Simulation summary

interstitial O at the metastable form of the coincidence interface of C54 TiSi2(001) with N-terminated TiN(111), 1.38 nm² per solute atom, 7:19 coincidence of surface unit cells, 4.2° in-plane rotation, strain in TiN of -3.1% and -3.6%, a-axis shortest and c-axis longest | r²SCAN (remark: not checked against measurements; an idealized interface, with no sites tried inside the TiN; the clean interface may be only metastable) | segregation energy from an interstitial site in bulk TiSi2 (negative if bound) (most stable site): -2.66 eV
amorphous phase of In-Ga-Zn-O with 2:3:1 cation stoichiometry, O atom (bonded to 1 In, 1 Ga and 2 Zn at 1.88 to 2.33 Å), non-defective cell, melt-quench realization 2 | HSE06 on r2SCAN geometries (remark: such values missed their lab check; a learned potential made the glass) | quadrupole coupling C_Q of ¹⁷O: 2.60 MHz
PhSH adsorbed on hydroxylated monoclinic ZrO2(-111), with 4.5 bridging OH per nm², coverage 0.75 per nm², reacted: split into C6H5S (on Zr) and H (on O), 1 S-H bond opened | ωB97M-V//r2SCAN+rVV10 (remark: not checked against measurements; other products may be lower) | reactive adsorption energy from the gas (negative if exothermic): -1.58 eV
bare RuAl(110) surface, In atom (in CH3In; bonded to C, and to 2 Ru and 2 Al of the surface) of reacted InMe3 (split into CH3In (on Al and Ru) and 2 × CH3 (on Al and Ru)), adsorbed at a surface density of 1.00 × 10¹⁴ per cm² | r2SCAN ΔSCF on r2SCAN+rVV10 geometries (remark: its lab check passed, but had no case like this; its calibration, in a metal, may not carry over; other products may be lower) | core-level In 3d5/2 binding energy (from the Fermi level, calibrated to one measured line): 443.75 eV
gaseous MoO2ClI, name: chloroiododioxomolybdenum | ωB97M-V//ωB97X-D3(BJ) (remark: not checked against measurements; unsure, as CCSD(T) disagrees; probably a little low, as the bonds to iodine come out too short) | anion vertical detachment energy: 3.34 eV
amorphous HfO2 with 6.7×10¹⁴ OH/cm², reaction O-H* + Hf(NMe2)4 → O-Hf(NMe2)3* + HNMe2 (Hf(NMe2)4 = tetrakis(dimethylamido)hafnium) at a full inhibitor layer of 1,2,4-triazole (bound by triazole + OH* → C2H2N3* + H2O; 4.2 per nm²), supercell area 1.19 nm², p_gas = 10 Pa | transition-state theory on optB88-vdW//r2SCAN+rVV10 (remark: not checked against measurements; a surface atom is drawn up, over an unknown barrier; one patch of a glass that a learned potential made; with estimated vibrations) | log10 of the net rate per site in s⁻¹, ignoring competing reactions (150 °C): -4.5 | log10 of the net rate per site in s⁻¹, ignoring competing reactions (250 °C): -4.6 | log10 of the net rate per site in s⁻¹, ignoring competing reactions (350 °C): -4.7
RhO⁺ + OH⁻ channel in the electron-impact ion-pair dissociation of gas-phase RhO(OH) | r2SCAN-D4//ωB97X-D3(BJ) (remark: not checked against measurements) | thermochemical threshold energy at 0 K: 10.51 eV
AlN(10-10) surface terminated by one NH2 per top-layer Al and one H per top-layer N, reaction N-H* + N-AlCl2* → (N)2AlCl* + HCl (later ligand exchange; following N-H* + AlCl3 → N-AlCl2* + HCl; the grafted Al is bonded to one N and two NH2 of the surface), 0.93 nm² surface cell | RPBE//r2SCAN+rVV10 (remark: not checked against measurements; may be largely strain; other bonds change too) | reaction energy (to the separated products): 2.25 eV | reaction energy (to the adsorbed products, before desorption): 1.35 eV | desorption energy of the gaseous product: 0.90 eV